Simulation summary

When antimony on the magnesium site in normal spinel magnesium aluminate is calculated with HSE06, the minimum Sb–O interatomic distance in charge state +3 is 1.86 Å, the displacement of Sb from the lattice site in charge state +3 is 0.00 Å, the minimum Sb–O interatomic distance in charge state +2 is 1.97 Å, the displacement of Sb from the lattice site in charge state +2 is 0.01 Å, the minimum Sb–O interatomic distance in charge state +1 is 2.06 Å and the displacement of Sb from the lattice site in charge state +1 is 0.01 Å.